Ba1 O6 Ru1 Te1 [No. 149], bands: r2scan; DFT (r2SCAN); width W of the frontier d bands: 1.25 eV; strongest hopping in the frontier d bands: 0.136 eV; spread of the frontier d orbitals' levels: 0.37 eV